First-principles data

When Ta5Nb2Ge4C4 (P2/m) is calculated with r2SCAN, the crystal density is 11.14 g/cm³, the energy above the convex hull of competing phases is 77 meV per atom, the E_coh per atom is 7.03 eV atom⁻¹ and the density of states at the Fermi energy is 0.38 per eV per atom.

We ran r2SCAN on Co31Pt9Cu6Ge2 (Cm) and found that its crystal density is 11.90 g/cm³, its energy above the convex hull of competing phases is 49 meV per atom, its E_coh per atom is 4.83 eV atom⁻¹ and its density of states at the Fermi energy is 0.46 per eV per atom.

When Cu2MgGeSe4 (Pmn21) is calculated with r2SCAN, the crystal density is 4.95 g/cm³, the energy above the convex hull of competing phases is 20 meV per atom and the E_coh per atom is 3.51 eV atom⁻¹.

When LiAlC (R-3m) is calculated with r²SCAN+rVV10, the crystal density is 2.48 g/cm³, the energy above the convex hull of competing phases is 8 meV per atom and the E_coh per atom is 4.59 eV atom⁻¹.

When PdAl2 (R3) (no spin) is calculated with r2SCAN, the crystal density is 5.48 g/cm³, the E_coh per atom is 4.42 eV atom⁻¹ and the density of states at the Fermi energy is 0.19 per eV per atom.

When Ru8ZnGa23 (C2/m) is calculated with r2SCAN, the crystal density is 7.34 g/cm³, the energy above the convex hull of competing phases is 19 meV per atom, the E_coh per atom is 4.03 eV atom⁻¹ and the density of states at the Fermi energy is 0.24 per eV per atom.

When TaN (P-6m2) is calculated with r2SCAN, the crystal density is 14.74 g/cm³, the energy above the convex hull of competing phases is 28 meV per atom, the E_coh per atom is 7.70 eV atom⁻¹ and the density of states at the Fermi energy is 0.03 per eV per atom. Measurements on TaN (hexagonal) find a density of 13.7 g/cm³ (298 K). Measurements on TaN (hexagonal, P-62m) find a cohesive energy of 7.8 eV per atom (atomization enthalpy at 298 K, thermochemical cycle).

We ran r2SCAN on Ni2GaGe (P21) and found that its crystal density is 8.71 g/cm³, its E_coh per atom is 4.28 eV atom⁻¹ and its density of states at the Fermi energy is 0.418 per eV per atom.

When Pr3Nd2Pt2Bi (Pna21) is calculated with r2SCAN, the crystal density is 9.19 g/cm³, the energy above the convex hull of competing phases is 68 meV per atom and the density of states at the Fermi energy is 0.80 per eV per atom.

When PaIrSn (F-43m) is calculated with r2SCAN, the crystal density is 12.55 g/cm³, the energy above the convex hull of competing phases is 0 meV per atom and the E_coh per atom is 6.35 eV atom⁻¹.

We ran r²SCAN+rVV10 on In3TeSe3 (R-3) and found that its crystal density is 5.69 g/cm³, its energy above the convex hull of competing phases is 109 meV per atom, its E_coh per atom is 3.15 eV atom⁻¹ and its density of states at the Fermi energy is 0.20 per eV per atom.

We ran vdW-DF3-opt2 on TlAsO3 (R-3) and found that its crystal density is 6.66 g/cm³ and its energy above the convex hull of competing phases is -30 meV per atom.

We ran r2SCAN on Ga7TcSi8O28 (P1) and found that its crystal density is 4.35 g/cm³, its energy above the convex hull of competing phases is 70 meV per atom and its E_coh per atom is 5.74 eV atom⁻¹.

When Cr2TiN2H (P-3m1) is calculated with r2SCAN, the crystal density is 5.68 g/cm³, the energy above the convex hull of competing phases is 90 meV per atom, the E_coh per atom is 4.77 eV atom⁻¹ and the density of states at the Fermi energy is 0.40 per eV per atom.

When Ba16O15(O2) (R-3m) (spin polarisation off) is calculated with r2SCAN, the crystal density is 5.88 g/cm³ and the E_coh per atom is 5.12 eV atom⁻¹.

When Na3Fe3Te2O12 (Ia-3d) is calculated with r²SCAN+rVV10, the crystal density is 4.67 g/cm³, the energy above the convex hull of competing phases is -16 meV per atom and the E_coh per atom is 4.49 eV atom⁻¹.

We ran r2SCAN on Zn4TiW3O12 (Cm) and found that its crystal density is 7.93 g/cm³, its energy above the convex hull of competing phases is 22 meV per atom and its E_coh per atom is 5.53 eV atom⁻¹.

When LaNi7Pt48Zn7Al (F-43m) is calculated with r2SCAN, the crystal density is 18.15 g/cm³, the energy above the convex hull of competing phases is 54 meV per atom, the E_coh per atom is 5.32 eV atom⁻¹ and the density of states at the Fermi energy is 0.93 per eV per atom.

When Ni3Pt4 (R3) is calculated with r2SCAN, the crystal density is 16.70 g/cm³, the energy above the convex hull of competing phases is 47 meV per atom, the E_coh per atom is 5.32 eV atom⁻¹ and the density of states at the Fermi energy is 0.97 per eV per atom.

When Mg9PtAu8Sn9 (I-4m2) is calculated with r2SCAN, the crystal density is 8.51 g/cm³, the energy above the convex hull of competing phases is -1 meV per atom, the E_coh per atom is 3.38 eV atom⁻¹ and the density of states at the Fermi energy is 0.36 per eV per atom.

We ran r²SCAN+rVV10 on Be2Si (Fm-3m) (no spin) and found that its crystal density is 2.08 g/cm³, its E_coh per atom is 3.95 eV atom⁻¹ and its density of states at the Fermi energy is 0.123 per eV per atom.

When Mg4Al6O12Se (I-43m) is calculated with r2SCAN, the crystal density is 2.77 g/cm³, the energy above the convex hull of competing phases is 36 meV per atom and the E_coh per atom is 5.89 eV atom⁻¹.

When KIn3Cr2V2Cl12 (C2) is calculated with r2SCAN, the crystal density is 3.46 g/cm³, the energy above the convex hull of competing phases is 34 meV per atom and the E_coh per atom is 3.43 eV atom⁻¹.

We ran r2SCAN on Th2ZrN3 (P-3m1) and found that its crystal density is 10.79 g/cm³, its energy above the convex hull of competing phases is 67 meV per atom, its E_coh per atom is 7.06 eV atom⁻¹ and its density of states at the Fermi energy is 0.38 per eV per atom.

When Ca6CrRuN6 (R3) is calculated with r2SCAN, the crystal density is 3.63 g/cm³, the energy above the convex hull of competing phases is 45 meV per atom, the E_coh per atom is 4.61 eV atom⁻¹ and the density of states at the Fermi energy is 0.26 per eV per atom.

We ran r²SCAN+rVV10 on Ba2As (R-3m) and found that its crystal density is 3.84 g/cm³, its E_coh per atom is 3.59 eV atom⁻¹ and its density of states at the Fermi energy is 0.259 per eV per atom.

When CoGaS3 (P-3m1) is calculated with r²SCAN+rVV10, the crystal density is 4.23 g/cm³ and the E_coh per atom is 4.04 eV atom⁻¹.

When Cr3N4 (P-3m1) is calculated with r2SCAN, the crystal density is 5.86 g/cm³, the energy above the convex hull of competing phases is 198 meV per atom, the E_coh per atom is 4.77 eV atom⁻¹ and the density of states at the Fermi energy is 0.34 per eV per atom.

When LaAg5 (P6/mmm) is calculated with r2SCAN, the crystal density is 8.84 g/cm³, the energy above the convex hull of competing phases is 36 meV per atom, the E_coh per atom is 3.21 eV atom⁻¹ and the density of states at the Fermi energy is 0.52 per eV per atom.

When ZrV4O12 (R-3) is calculated with r²SCAN+U, the crystal density is 2.92 g/cm³ and the energy above the convex hull of competing phases is 27 meV per atom.

When UNiSi2 (Cmcm) is calculated with r2SCAN, the crystal density is 8.93 g/cm³, the energy above the convex hull of competing phases is -60 meV per atom, the E_coh per atom is 5.52 eV atom⁻¹ and the density of states at the Fermi energy is 0.56 per eV per atom.

We ran r2SCAN on ThTc2B2 (Fddd) and found that its crystal density is 9.74 g/cm³, its energy above the convex hull of competing phases is 46 meV per atom, its E_coh per atom is 6.57 eV atom⁻¹ and its density of states at the Fermi energy is 0.71 per eV per atom.